Calculated properties

1. α-cristobalite SiO2(101) with 4.9 OCH3 per nm², etch step (*O)3Si(OCH3) + HF(g) + H2O(g) → (*O)2SiF(OCH3) + *OH + H2O(g) (HF breaking the Si-O back bond, with H2O as the proton's relay), 1.63 nm² cell: transition-state theory on rev-vdW-DF2//r2SCAN+rVV10 (remark: r2SCAN+rVV10 missed its lab check on barriers; the products lie above the transition state) log10 of the forward rate constant (s⁻¹) at 25 °C, starting from the adsorbed reactant -9.8, log10 of the forward rate constant (s⁻¹) at 250 °C, starting from the adsorbed reactant -0.8, log10 of the forward rate constant (s⁻¹) at 600 °C, starting from the adsorbed reactant 4.0
2. otherwise hydrogen-covered silicon (001)-(2×1) surface with SB steps in the rebonded configuration, reaction SbH3(g) → SbH2* + H* (dissociative adsorption) at the two atoms of the upper terrace's last dimer (bare Si and bare Si), 4.73 nm² cell: transition-state theory on HSE06-D3(BJ)//r2SCAN+rVV10 with a ωB97M-V cluster correction (remark: r2SCAN+rVV10 missed its lab check on barriers; a barrierless path may exist; a lower path may exist) base-10 logarithm of the rate constant (s⁻¹) at 800 °C, with the adsorbed state as the initial state 11.8, base-10 logarithm of the rate constant (s⁻¹) at 1000 °C, with the adsorbed state as the initial state 11.9